First-principles data

At the PBEsol level, the Li(Hg) defect in stannite-type Cu2HgSnS4 (site fraction 1/4) shows a calculated occupied-unoccupied gap of 0.000 eV.
At the CAM-B3LYP level, the neutral In(Sc) defect (site 2 of 3) in YSc6InN8 [#123] (32-atom simulation cell) shows a calculated occupied-unoccupied gap of 4.329 eV.
At the HSE06 level, the W(Ti) defect in Hf2TiInN [#123] (site fraction 1/6) shows a calculated occupied-unoccupied gap of 0.000 eV.
At the r2SCAN level, the Ba(La) defect in lanthanum pentaphosphide (LaP5) [#11] (25% Ba doping) shows a calculated occupied-unoccupied gap of 0.000 eV.
At the AM05 level, the Zn(Fe) defect in La2FeAlO6 [#87] (site fraction 1/4) (remark: not the ground state) shows a calculated occupied-unoccupied gap of 0.055 eV.
According to r2SCAN, the neutral Cu(i) defect in strontium nitride hydride (Sr2NH) [#166] (28-atom simulation cell) has a calculated occupied-unoccupied gap of 0.491 eV.
At the PBEsol level, the neutral Va(Si) defect (site 12 of 13) in Sn3Si13 [#8] (48-atom simulation cell) shows a calculated occupied-unoccupied gap of 0.000 eV.
At the LDA level, the neutral Va(Fr) defect in Fr2NaTlF6 [#225] (40-atom simulation cell) (remark: doubtful: the cell's symmetry or starting geometry may have kept it from a lower structure) shows a calculated occupied-unoccupied gap of 0.000 eV.